DFT results

Crystal & Space group & Functional & Result \\
\hline
Cu3Ge5K2O14 & P-1 & DFT-r2SCAN & nearest-neighbour Ge–O distance 1.74 Å; nearest-neighbour Cu–O distance 1.91 Å; nearest-neighbour K–O distance 2.71 Å \\
Ga3Pd2Sc2 & C2/m & DFT-r2SCAN & Ga–Ga nearest-neighbor distance 2.54 Å; nearest-neighbour Pd–Ga distance 2.54 Å; nearest-neighbour Sc–Pd distance 2.81 Å \\